We ran DD-RSH-CAM on CsO (No. 64) and found that its calculated widest band gap in the vicinity of the Fermi level is 5.073 eV and its calculated energy of the lowest unoccupied state relative to the highest occupied state is 5.073 eV. When V_Y^{×} (site 1 of 5) in AlIn3Y12 (No. 123) (32-site supercell) is calculated with r2SCAN meta-GGA, the N(E) within ~0.4 eV of EF is 1.150 states/eV per atom. We ran DFT (PBEsol) on Sc_Pd^{×} (site 3 of 5) in Pd14VSc (No. 123) (32-atom supercell, referenced to the pure elements) and found that its energy of formation is -2.93 eV. When the (001) Zn5Au surface (No. 11) (11.3 Å slab) is calculated with r2SCAN meta-GGA, the work function is 4.59 eV. We ran r2SCAN meta-GGA on ScCo2C (P6222) and found that its N(E) within ~0.4 eV of EF is 0.814 states/eV per atom. We ran r2SCAN+rVV10 on a 2D sheet of PbCN2 (No. 62) (1L nanosheet) and found that its VBM depth below vacuum is 4.66 eV. We ran r2SCAN meta-GGA on ZrO2 (No. 125) and found that its calculated energy band gap is 4.59 eV. Experimentally, ZrO2 (phase not stated) has a band gap of 5.6 eV (nominal reported gap). When the (001) surface of Pd6Au5In (Immm) (18.7 Å film) is calculated with HSE06 hybrid DFT, the work function is 5.15 eV. We ran rVV10 on a 2D sheet of TiP2O6F2 (No. 164) (1L nanosheet) and found that its electron affinity (EA) is 5.64 eV. We ran HISS on the (100) Ga2BAs3 surface (No. 119) (3.8 Å slab) and found that its electron affinity (EA) is 3.44 eV. We ran PET-MAD-S 1.6 (machine-learned potential) on ScFrSe2 (No. 194) and found that its formation enthalpy is -1.75 eV per atom. We ran HSE06 hybrid DFT on the (010) Al4GaPAs4 surface (No. 8) (8.0 Å slab) and found that its electron affinity (EA) is 3.97 eV. When TiHfSe3Te (No. 156) is calculated with rev-vdW-DF2 (remark: doubtful), the N(E) within ~0.4 eV of EF is 0.394 states/eV per atom. We ran AM05 on ScBiS2 (C2/c) and found that its N(E) within ~0.4 eV of EF is 0.141 states/eV per atom. When Mo_W in IrWO6 (No. 225) (1 in every 4 substituted) is calculated with r2SCAN meta-GGA (remark: doubtful), the electron spin polarization in an energy window around EF is 20.57 %, the total magnetic moment per cell is 5.242 Bohr magnetons and the maximum local spin moment is 0.537 Bohr magnetons. When Ni_Cu (site 1 of 2) in Cu4Pt3 (No. 146) (1 in every 16 substituted) is calculated with DFT (PBEsol), the N(E) within ~0.4 eV of EF is 0.761 states/eV per atom.